- ZnInSn (No. 129), on the lattice of ZnInGa: PBEsol (remark: without LO-TO splitting) top zone-centre optical mode 220 1/cm